Relaxed structures from a DFT study of the aqueous cleavage of the Ti-O bond of Ti(OH)3-OTi(OH)3 (a cluster model of TiO2) by OH⁻; 2 further explicit waters, hydrolysis

They can include metastable forms and fragments. Learned potentials proposed many of the starting structures.

The reactants' complex (11 H, 10 O and 2 Ti atoms, charge -1, singlet), relaxed in B3LYP-D4 in a continuum of water:
23
pbc="F F F"
O 1.543 -3.371 -0.771
Ti 0.966 -1.781 -0.031
O -0.553 -2.006 0.977
O 2.297 -1.157 1.04
O 0.572 -0.58 -1.288
Ti -0.059 1.184 -1.437
O -1.415 1.361 -0.434
O -0.47 1.531 -3.218
O 1.267 2.367 -0.791
O 1.87 1.432 1.758
O -2.818 -0.965 -0.147
O -0.781 0.669 2.182
H 1.007 -3.918 -1.365
H -1.427 -1.738 0.587
H 2.25 -0.206 1.337
H 1.746 1.832 0.865
H -1.348 1.82 -3.509
H 2.056 2.494 -1.343
H 0.946 1.222 2.035
H -3.522 -0.822 0.503
H -2.393 -0.076 -0.268
H -0.672 -0.289 2.025
H -1.064 0.998 1.295

The products' complex (11 H, 10 O and 2 Ti atoms, charge -1, singlet), relaxed in B3LYP-D4 in a continuum of water:
23
pbc="F F F"
O -0.291 2.007 -1.375
Ti 1.405 1.17 -1.376
O 1.992 0.971 0.43
O 2.499 2.08 -2.237
O 1.217 -0.543 -2.157
Ti -0.335 -2.012 0.94
O -1.55 -0.702 1.313
O -0.343 -2.251 -0.852
O -0.716 -3.583 1.819
O -0.093 1.581 2.235
O -2.566 0.75 -0.692
O 1.315 -1.452 1.438
H -0.435 2.856 -1.818
H 2.845 1.335 0.711
H -0.652 0.804 2.027
H -1.993 -0.181 0.584
H 0.237 -1.656 -1.412
H -1.616 -3.921 1.954
H 0.672 1.464 1.631
H -1.752 1.257 -0.96
H -3.191 1.421 -0.377
H 1.642 -0.568 1.115
H 1.71 -0.827 -2.941

The reactants' complex (11 H, 10 O and 2 Ti atoms, charge -1, singlet), relaxed in B3LYP-D4 in a continuum of water:
23
pbc="F F F"
O 1.577 -1.532 1.883
Ti 1.115 -1.918 0.094
O 2.217 -2.964 -0.603
O -0.618 -2.665 0.091
O 1.07 -0.293 -0.87
Ti 0.205 1.182 -1.359
O -1.624 1.289 -0.862
O -0.098 0.768 -3.141
O 1.259 2.709 -1.67
O -2.299 -0.675 0.981
O -0.314 0.305 2.629
O 0.402 2.004 0.714
H 2.36 -1.88 2.334
H -1.806 -1.46 0.644
H -0.84 -3.508 -0.33
H -2.108 0.029 0.315
H -0.548 1.388 -3.736
H 1.553 2.856 -2.581
H -2.261 1.143 -1.578
H -1.086 -0.086 2.149
H 0.401 -0.366 2.519
H 1.308 2.286 0.912
H 0.137 1.389 1.462
